DFT results

Hf4SiC5 (space group R3m) | HSE06 | average DOS within approximately ±0.2 eV of the Fermi level 0.354 states/eV per atom
V2NbGe (space group Ama2), on the lattice of NbV2Si | HISS+SOC | average DOS within approximately ±0.2 eV of the Fermi level 0.592 states/eV per atom
Sr4Ga2Ge2BiAs (space group Pm) | r²SCAN | average DOS within approximately ±0.2 eV of the Fermi level 0.247 states/eV per atom
AlCo3Mn2 (space group Cmmm) | r²SCAN | average DOS within approximately ±0.2 eV of the Fermi level 0.399 states/eV per atom | DOS spin polarization near EF 69.10 % | largest local magnetic moment (spin contribution) 2.956 μB
GaNb2Si (space group P6_3/mmc) | r²SCAN | average DOS within approximately ±0.2 eV of the Fermi level 0.617 states/eV per atom
IrGe (space group P2_1/c) | HSE06 | average DOS within approximately ±0.2 eV of the Fermi level 0.041 states/eV per atom
B19 PdTi (space group Pmma), +0.5% uniaxial strain along [001] | r²SCAN | average DOS within approximately ±0.2 eV of the Fermi level 1.034 states/eV per atom | ⟨vF⟩ 3.247 10⁵ m/s | E_strained − E_unstrained 0.147 meV atom⁻¹ | uniaxial normal stress (compression negative) 0.859 GPa
AgRu4Ir (space group P3m1), on the lattice of IrCo4Ag | TPSS | average DOS within approximately ±0.2 eV of the Fermi level 0.762 states/eV per atom
YPdAu4 (space group F-43m) | WC | average DOS within approximately ±0.2 eV of the Fermi level 0.536 states/eV per atom
cobalt distannide (space group I4/mcm), -1.5% uniaxial strain along [001] | vdW-DF3-opt2 | average DOS within approximately ±0.2 eV of the Fermi level 0.482 states/eV per atom
Pd3MoSi5 (space group P3m1), on the lattice of MoNi3Si5 | r²SCAN | average DOS within approximately ±0.2 eV of the Fermi level 0.383 states/eV per atom
Sc4Sb2GeP (space group P-3m1) | HSE06 | average DOS within approximately ±0.2 eV of the Fermi level 0.283 states/eV per atom